Computed values

Crystal, Case, Method, Energy of the S = 1/2 state relative to the S = 3/2 state [kJ/mol], Energy of the S = 5/2 state relative to the S = 3/2 state [kJ/mol]
gaseous Co(C8H7F3NO2)2 (C8H7F3NO2 has SMILES Cc1nc(C=C([O-])C(F)(F)F)oc1C), "from the crystal with space group P21/c, 4 formula units per primitive cell", r2SCAN on an unrelaxed geometry taken from a crystal, 73, 276